DFT results

Calculations on C3STi4 in P63/mmc with r²SCAN+rVV10 yield a ρ of 4.80 g/cm3, an energy relative to the most stable decomposition products of 11 meV/atom, a cohesive energy Ec of 6.96 eV atom⁻¹ and a total density of states (TDOS) at EF of 0.19 per eV per atom.

With r²SCAN, we obtain for Mg2O4Si (110) in Fd-3m a surface energy per unit area of 1.94 J/m².